Computed values

C12H14Cu3N16O6 (P-1, No. 2) by r2SCAN+rVV10 => stiffness coefficient c24 -3.6 GPa, stiffness coefficient c25 1.4 GPa, stiffness coefficient c26 -1.1 GPa, stiffness coefficient c34 -6.6 GPa, stiffness coefficient c35 -7.4 GPa, stiffness coefficient c36 3.3 GPa